1. Al1 Mg2 Ni1 (P6₃/mmc): MACE-MPA-0 (machine-learned potential) bulk elastic modulus 72 GPa
2. CuAgAlFeS4 (P2), 2 + 2 superlattice: SevenNet-l3i5 (machine-learned potential) (remark: not the ground state) bulk elastic modulus 62 GPa
3. Nb3 Ru2 V3 (Amm2), 1/1 superlattice: PET-OMAD-S (machine-learned potential) bulk elastic modulus 202 GPa
4. NbSe2H (R3m): HSE06+D3(BJ) bulk elastic modulus 70 GPa